Computed values

NiInBi (P6_3mc, No. 186) by PET-OMat-S (machine-learned potential) → E_f 0.05 eV atom⁻¹
HfZn2Si (P4/mmm, No. 123) by r2SCAN → E_f -0.32 eV atom⁻¹
LaAuSe2 (Pnnm, No. 58) by PBEsol → E_f -1.22 eV atom⁻¹
RhPt3 (Pmmm, No. 47) by PBEsol → E_f -0.01 eV atom⁻¹
Pb2CdSnS4 (Pmm2, No. 25) by BEEF-vdW → E_f -0.57 eV atom⁻¹
Ni2SeO (Fmmm, No. 69) by r2SCAN+rVV10 → E_f -0.36 eV atom⁻¹
NbNiCo4 (F-43m, No. 216) by r2SCAN+rVV10 → E_f -0.03 eV atom⁻¹
MgTiZn2 (Fm-3m) by r2SCAN → E_f -0.12 eV atom⁻¹
WMo5C6 (P-6m2, No. 187) by r2SCAN → E_f -0.22 eV atom⁻¹
SrZn2O3 (Immm, No. 71) by MACE-MPA-0 (machine-learned potential) → E_f -1.97 eV atom⁻¹
HfNi4Pt (F-43m, No. 216) by LAK (remark: doubtful: it includes the strain energy of another functional's geometry) → E_f -0.42 eV atom⁻¹
AgInSnTe3Se (P1, No. 1) by rMS-RPBEl (remark: doubtful: it includes the strain energy of another functional's geometry) → E_f -0.24 eV atom⁻¹
MgCuPd2 (P4/mmm, No. 123) by MS1 → E_f -0.49 eV atom⁻¹
Cd3HgSb4As4 (R3m, No. 160) by HSE06 → E_f 0.11 eV atom⁻¹
LaGa4 (I4/mmm) by HSE06 → E_f -0.55 eV atom⁻¹
ScGaAl2N4 (P3m1, No. 156) by PET-OMat-S (machine-learned potential) → E_f -1.22 eV atom⁻¹
Ca4Sn2Te3Se3 (C2/m, No. 12) by PET-OMat-S (machine-learned potential) → E_f -1.30 eV atom⁻¹
SrPdTe (P-6m2, No. 187) by AM05+SOC → E_f -1.10 eV atom⁻¹
CaNiAuSi2 (I-4m2, No. 119) by PET-OMat-S (machine-learned potential) → E_f -0.53 eV atom⁻¹
BaMg3Te4 (Pm-3m, No. 221) by r2SCAN → E_f -1.02 eV atom⁻¹
CsHF2 (R-3m) by HSE06 (remark: doubtful: it includes the strain energy of another functional's geometry) → E_f -2.35 eV atom⁻¹; vs observed: CsHF2 (I4/mcm): formation enthalpy = -903.9 kJ/mol (298.15 K)
orthorhombic LaTaO4 by SevenNet-0 (machine-learned potential) → E_f -3.29 eV atom⁻¹
AlB2P3 (P3m1, No. 156) by r2SCAN+D3(BJ) (remark: doubtful: it includes the strain energy of another functional's geometry) → E_f -0.31 eV atom⁻¹
MgMn2Se2Te (Imm2, No. 44) by HSE06 (remark: not the ground state) → E_f -1.03 eV atom⁻¹
TaNbCo3Ni (R3m, No. 160) by r2SCAN → E_f -0.07 eV atom⁻¹
BaSrAuSb (F-43m, No. 216) by TM → E_f -0.88 eV atom⁻¹
ZnZr3Ti2 (P4/mmm) by HSE06 → E_f -0.02 eV atom⁻¹
Ru3InSiGe (I4/mmm, No. 139) by BEEF-vdW → E_f -0.27 eV atom⁻¹
K2LiScI6 (I4/m, No. 87) by PBEsol → E_f -1.51 eV atom⁻¹
Cu2MgSiSe2Te2 (Fmm2, No. 42) by r2SCAN → E_f -0.47 eV atom⁻¹
NaZnSb (P6_3/mmc, No. 194) by HSE06 (remark: doubtful: it includes the strain energy of another functional's geometry) → E_f -0.39 eV atom⁻¹
Ba3O2S (P-3m1) by HSE06 → E_f -2.43 eV atom⁻¹